LaAgGe₂Al in I4̄m2
functional: PET-OMat-S (machine-learned potential)
elastic constant C44: 17.64 GPa
Poisson's ratio (Hill average): 0.348
longitudinal speed of sound in a polycrystal: 4.063 km/s
transverse speed of sound in a polycrystal: 1.959 km/s
elastic Debye temperature: 237.3 K

ordered TiMo₀.₅W₀.₅Ag₃Al₃ in Fmmm, No. 69
functional: LDA
density of states within about 0.4 eV of the Fermi level: 0.706 states/eV per atom

CsZnInCl$_{6}$ in P312
functional: optPBE-vdW
energy of formation: -1.5 eV/atom

Co2P2O7 in C2/m
functional: PBEsol+SOC
largest spin moment on one atom: 2.631 μB
largest orbital moment on one atom, in size: 0.291 μB